PBEsol run on Sr2HfAsO6 (P21/c) finished: average volume per atom = 13 Å^3/atom
r2SCAN+D3(BJ) run on C12H12Br2Cl2AgN2 (P-1) finished: average volume per atom = 12 Å^3/atom
PET-OMat-S (machine-learned potential) run on La₂Pt₃Ag₃ (No. 38), (001) plane strained biaxially by +1.2% finished: average volume per atom = 22 Å^3/atom
WC run on CoCuIn (I4mm), at 12 GPa finished: average volume per atom = 13 Å^3/atom
rMS-RPBEl run on UPb (No. 141) finished: calculated electronic band gap = 0.0 eV
r2SCAN run on V₃Mn₅Co₃Zn (No. 156), using the Nb₃Mn₅Co₃Zn cell parameters (remark: doubtful: the cells may be in different spin or electronic states, so their differences needn't come from the stated change) finished: spin polarization around the Fermi energy = -11.66 %
PBE0 run on chalcopyrite CuGaTe2 (I-42d), +3% uniaxial strain along [100] finished: calculated direct gap Eg,dir = 1.840 eV [experimental value: unstrained CuGaTe2 (chalcopyrite, I-42d): band gap = 1.18 eV]
PBEsol run on ordered Cs₀.₅K₀.₅IO₃ (No. 6) finished: me* = 0.51 m_e
PBEsol run on GdCuO₂ (No. 166) finished: Voigt–Reuss–Hill shear modulus = 30.88 GPa, polycrystalline Young's modulus (Hill) = 85.48 GPa, single-crystal elastic constant C11 = 179.2 GPa, single-crystal elastic constant C12 = 69.54 GPa, single-crystal elastic constant C13 = 93.53 GPa, single-crystal elastic constant C33 = 264.6 GPa
r2SCAN run on ZrTe (Fm-3m) finished: calculated density = 7.185 g/cm^3, mean NN distance = 2.935 angstrom, lattice constant a = 5.870 angstrom, minimum distance from Zr to any other atom = 2.935 angstrom
LDA+U run on GeO2 (P63/mmc) finished: me* = 0.33 m_e
HSE06 run on NaCrHfTe₄ (No. 8), antiferromagnetic order between adjacent (010) planes (remark: doubtful: it includes the strain energy of another functional's geometry) finished: total energy with respect to the ferromagnetically initialized calculation = 0.01 meV per Cr atom
PET-OMat-S (machine-learned potential) run on Ta9S8 (P1) (remark: without LO-TO splitting) finished: ω_max(Γ) = 368 cm-1
HSE06 run on Pd₅As (No. 12) finished: heat of formation = -0.4 eV/atom
r2SCAN run on LuHfN₂ (No. 166) finished: heat of formation = -2.1 eV/atom
evGW@r2SCAN run on Ag₂CO₃ (No. 11), under uniaxial strain of +2% in the [001] direction, other dimensions fixed finished: calculated electronic band gap = 2.9 eV [experimental value: unstrained Ag2CO3 (monoclinic, P21/m): band gap = 2.5 eV]